Computed values

Calculations on the (001) surface of Ti3Zn2N in P4132 (6.8 Å film) with HISS (remark: doubtful: it includes the strain energy of another functional's geometry) yield a surface energy γ of 2.21 J/m².
With LDA, we obtain for the (001) surface of Cr2ZrS4 in C2/m (10.8 Å film) (remark: doubtful: it includes the strain energy of another functional's geometry) a surface energy γ of 0.59 J/m².
With LDA, we obtain for the (100) face of CuGaAl in P4/nmm, tetragonal (16.3 Å film) (remark: doubtful: it includes the strain energy of another functional's geometry) a surface energy γ of 1.34 J/m².
Calculations on the (110) face of Cs2GeBr6 in Fm-3m, cubic (11.3 Å film) with r2SCAN+SOC (remark: doubtful: it includes the strain energy of another functional's geometry) yield a surface energy γ of 0.11 J/m².
With PBEsol, we obtain for the (100) face of Mg5Zr4 in I4/mmm, tetragonal (9.8 Å film) a surface energy γ of 1.09 J/m².
With r2SCAN+D3(BJ)-ATM, we obtain for the (100) face of ordered AgIn0.5Ga0.5Te2 in I-42m, tetragonal (12.5 Å film) (remark: doubtful: it includes the strain energy of another functional's geometry) a surface energy γ of 0.59 J/m².
Calculations on the (001) face of La2GaTe in Cmcm, orthorhombic (13.1 Å film) with mBEEF (remark: doubtful: it includes the strain energy of another functional's geometry) yield a surface energy γ of 0.77 J/m².
With PBEsol, we obtain for the (001) face of indium diiodide (InI2) in Pnna, orthorhombic (16.6 Å film) a surface energy γ of 0.05 J/m².
Calculations on the (100) face of TaRh2Ni in I4/mmm, tetragonal (5.8 Å film) with MACE-MPA-0 (machine-learned potential) yield a surface energy γ of 2.33 J/m².
With PBEsol, we obtain for the (001) face of scheelite erbium orthovanadate (11.0 Å film) (remark: doubtful: the run may have ended in a false, metastable or unconverged electronic or spin state) a surface energy γ of 0.71 J/m².
With PBEsol, we obtain for the (100) face of ordered Hg0.75Zn0.25Se in I-42m, tetragonal (6.0 Å film) a surface energy γ of 0.50 J/m².
Calculations on the (100) face of NbIr2Cu in I4/mmm, tetragonal (3.9 Å film) with PBEsol yield a surface energy γ of 3.03 J/m².